[DFT (r2SCAN)] orthorhombic PdMo3Ti4 (space group Pmmm): ħω_p (intraband, unscreened) = 5.44 eV, lowest of the three principal unscreened plasma energies = 4.26 eV, lowest-energy plasmon = 10.75 eV, plasmonic figure of merit −ε′/ε″ at 633 nm = 0.18, solar-weighted absorptance of an optically thick sample = 34 %, fraction of daylight transmitted by a 10-nm-thick film = 20 %
[DFT (r2SCAN)] tetragonal Pd4CaAs2 (space group P42/mnm): ħω_p (intraband, unscreened) = 3.65 eV, lowest of the three principal unscreened plasma energies = 3.27 eV, lowest-energy plasmon = 12.24 eV, plasmonic figure of merit −ε′/ε″ at 633 nm = 0.46, solar-weighted absorptance of an optically thick sample = 38 %, fraction of daylight transmitted by a 10-nm-thick film = 35 %
[DFT (r2SCAN)] orthorhombic SnZn2Ca2 (space group Cmmm): ħω_p (intraband, unscreened) = 5.03 eV, lowest of the three principal unscreened plasma energies = 3.08 eV, lowest-energy plasmon = 12.09 eV, plasmonic figure of merit −ε′/ε″ at 633 nm = 0.75, solar-weighted absorptance of an optically thick sample = 37 %, fraction of daylight transmitted by a 10-nm-thick film = 39 %
[DFT (r2SCAN)] Hf6Ga2Al (space group P-62m): ħω_p (intraband, unscreened) = 3.36 eV, lowest of the three principal unscreened plasma energies = 2.00 eV, lowest-energy plasmon = 16.01 eV, solar-weighted absorptance of an optically thick sample = 45 %, fraction of daylight transmitted by a 10-nm-thick film = 21 %, energy width ΔE of the hyperbolic window = 0.00 eV
[DFT (r2SCAN)] Sr2Cu4BiAs3 (space group P-4m2): ħω_p (intraband, unscreened) = 4.39 eV, lowest of the three principal unscreened plasma energies = 1.49 eV, lowest-energy plasmon = 13.83 eV, solar-weighted absorptance of an optically thick sample = 49 %, fraction of daylight transmitted by a 10-nm-thick film = 40 %, energy width ΔE of the hyperbolic window = 0.73 eV
[DFT (r2SCAN)] Pd3PtAu2 (space group P4/mmm): ħω_p (intraband, unscreened) = 5.86 eV, lowest of the three principal unscreened plasma energies = 5.28 eV, plasmonic figure of merit −ε′/ε″ at 633 nm = 0.70, solar-weighted absorptance of an optically thick sample = 29 %, fraction of daylight transmitted by a 10-nm-thick film = 25 %, energy width ΔE of the hyperbolic window = 0.00 eV
[DFT (r2SCAN)] YSc4Cu5 (space group P4/mmm): ħω_p (intraband, unscreened) = 4.81 eV, lowest of the three principal unscreened plasma energies = 3.54 eV, lowest-energy plasmon = 12.74 eV, plasmonic figure of merit −ε′/ε″ at 633 nm = 0.31, solar-weighted absorptance of an optically thick sample = 39 %, fraction of daylight transmitted by a 10-nm-thick film = 50 %
[DFT (r2SCAN)] LaAgZn3 (space group Cmcm): ħω_p (intraband, unscreened) = 4.02 eV, lowest of the three principal unscreened plasma energies = 3.39 eV, lowest-energy plasmon = 11.68 eV, plasmonic figure of merit −ε′/ε″ at 633 nm = 0.43, solar-weighted absorptance of an optically thick sample = 34 %, fraction of daylight transmitted by a 10-nm-thick film = 30 %
[DFT (r2SCAN)] Ca5Ag4Zn (space group P4/mmm): ħω_p (intraband, unscreened) = 5.88 eV, lowest of the three principal unscreened plasma energies = 5.68 eV, lowest-energy plasmon = 10.25 eV, plasmonic figure of merit −ε′/ε″ at 633 nm = 1.2, solar-weighted absorptance of an optically thick sample = 28 %, fraction of daylight transmitted by a 10-nm-thick film = 53 %
[DFT (r2SCAN)] Pt6AgSn (space group P4/mmm): ħω_p (intraband, unscreened) = 5.22 eV, lowest-energy plasmon = 23.51 eV, plasmonic figure of merit −ε′/ε″ at 633 nm = 0.35, solar-weighted absorptance of an optically thick sample = 33 %, fraction of daylight transmitted by a 10-nm-thick film = 18 %, energy width ΔE of the hyperbolic window = 0.00 eV
[DFT (r2SCAN)] rhombohedral Zr4C2S (space group R-3m): ħω_p (intraband, unscreened) = 2.01 eV, lowest of the three principal unscreened plasma energies = 0.92 eV, lowest-energy plasmon = 19.27 eV, solar-weighted absorptance of an optically thick sample = 50 %, fraction of daylight transmitted by a 10-nm-thick film = 39 %, energy width ΔE of the hyperbolic window = 0.00 eV
[DFT (r2SCAN)] Nb7Ru6B8 (space group P6/m): ħω_p (intraband, unscreened) = 2.49 eV, lowest of the three principal unscreened plasma energies = 1.71 eV, solar-weighted absorptance of an optically thick sample = 40 %, fraction of daylight transmitted by a 10-nm-thick film = 11 %, average interband contribution to Im(ε) in the 800–2500 nm range = 41